First-principles data

crystal & theory & remark & result \\
\hline
GaN channel with a Ti$_{x}$Hf$_{1-x}$O$_{2}$ (x = 0.9) dielectric & dielectric-dependent PBE0 & a learned potential made the glass & calculated insulator band gap 4.670 eV \\
junction between MgSe$_{1-x}$Te$_{x}$ (x = 0.125) and InAs, strained to InAs (110) & HSE06 + spin-orbit coupling & this method failed a lab check: barrier for electrons & conduction band step from MgSe$_{0.875}$Te$_{0.125}$ to InAs -1.256 eV \\
orthorhombic Ba$_{2}$In$_{2}$O$_{5}$(100) contacted by orthorhombic CoB(110) & r2SCAN+rVV10 with HSE06 band edges & this method failed a lab check: a barrier's change between two metals on one substrate & E$_{c}$ − E$_{F}$ at the interface -0.17 eV; E$_{F}$ − E$_{v}$ at the interface 2.35 eV \\
cubic Na$_{2}$O(110)/orthorhombic MgGeN$_{2}$(010) & r2SCAN+rVV10 & - & work of separation per unit area 1.34 J m-2; shortest distance across the interface 1.81 Å; interface dipole barrier -2.40 eV \\